First-principles data

crystal & symmetry & case & functional & remark & diffusion barrier [eV] & E_m relative to the lowest metastable minimum on the path [eV] \\
\hline
NiSi2 & Fm-3m & Ni on Si's site paired with one Si vacancy & DFT-r2SCAN & this method missed its lab check on diffusion in compounds & 1.57 & 1.32 \\